We ran r2SCAN meta-GGA on K2Al2Se3Te (C2) and found that its calculated density is 3.358 g/cm3, its mean nearest-neighbour (NN) spacing is 2.629 Å, its length of lattice vector a is 11.47 Å, its unit-cell parameter b is 7.260 Å, its c-axis length is 7.439 Å and its cell angle beta (conventional cell) is 127.6 deg.

We ran r2SCAN meta-GGA on SrHg₂In₂ (I4/mmm, no. 139) and found that its calculated density is 8.782 g/cm3, its mean nearest-neighbour (NN) spacing is 2.994 Å, its length of lattice vector a is 4.589 Å, its c-axis length is 12.90 Å and its mean bond length between the In site and its 4 nearest neighbours is 2.937 Å.

We ran DFT (PBEsol) on Cd5SSe2Te2 (R3m) and found that its calculated density is 5.628 g/cm3, its mean nearest-neighbour (NN) spacing is 2.637 Å, its length of lattice vector a is 4.379 Å, its c-axis length is 53.70 Å and its mean bond length between the Cd site and its 4 nearest neighbours is 2.686 Å.

When HgMg3S2Te2 (Cm) is calculated with DFT (PBEsol), the calculated density is 4.401 g/cm3, the mean nearest-neighbour (NN) spacing is 2.570 Å, the length of lattice vector a is 7.438 Å, the unit-cell parameter b is 4.295 Å, the c-axis length is 14.22 Å and the cell angle beta (conventional cell) is 100.0 deg.

We ran HSE06+D3 on Hg₂Te₂Se₃S (Cm, no. 8) and found that its calculated density is 7.035 g/cm3, its mean nearest-neighbour (NN) spacing is 2.537 Å, its length of lattice vector a is 14.35 Å, its unit-cell parameter b is 3.922 Å, its c-axis length is 7.974 Å and its cell angle beta (conventional cell) is 103.3 deg.

We ran HSE06 hybrid DFT on Sc₃GaAl₂N₆ (P3m1, no. 156) and found that its calculated density is 3.796 g/cm3, its mean nearest-neighbour (NN) spacing is 1.961 Å, its length of lattice vector a is 3.320 Å, its c-axis length is 15.70 Å and its mean bond length between the Sc site and its 4 nearest neighbours is 2.055 Å.

We ran r2SCAN+D3(BJ) on TiHfS₄ (P6̄m2, no. 187) and found that its calculated density is 4.712 g/cm3, its mean nearest-neighbour (NN) spacing is 2.501 Å, its length of lattice vector a is 3.436 Å, its c-axis length is 12.22 Å and its mean bond length between the Ti site and its 6 nearest neighbours is 2.469 Å.

We ran DFT (PBEsol) on rock-salt LiF (-1.6% (110) biaxial strain) and found that its calculated density is 2.751 g/cm3, its mean nearest-neighbour (NN) spacing is 1.969 Å, its shortest Li nearest-neighbour distance is 1.969 Å, its longest Li bond length in the first coordination shell is 1.994 Å and its lattice strain Δd/d0 of the (110) planes is 0.826 %. When unstrained LiF (cubic, Fm-3m) is measured, the density is 2.635 g/cm³ (293 K).